| formula | symmetry | method | remark | mixing energy relative to SiO2 and SnO2 in the Fd-3m structure [meV per atom] |
|---|---|---|---|---|
| tetragonal ordered Sn0.25Si0.75O2 | No. 115 | LAK | doubtful: it includes the strain energy of another functional's geometry | 34.55 |